Simulation summary

We ran r²SCAN on FeMoPSb (#6) (remark: doubtful: it includes the strain energy of another functional's geometry) and found that its energy of formation is -0.1 eV/atom. We ran WC on AuCa2GaO4 (#123) (remark: doubtful: it includes the strain energy of another functional's geometry) and found that its energy of formation is -1.7 eV/atom.